DFT results

* HfSiO4 (I41/amd): DFT (PBEsol) length of lattice vector a 6.561 angstrom, unit-cell parameter c 5.961 angstrom, volumetric mass density 7.003 g/cc, mean NN distance 1.710 angstrom; vs measured: a = 6.58, c = 5.98 Å (hafnon, zircon type, X-ray diffraction), density 6.976 g/cm³ (hafnon, zircon type, from X-ray cell)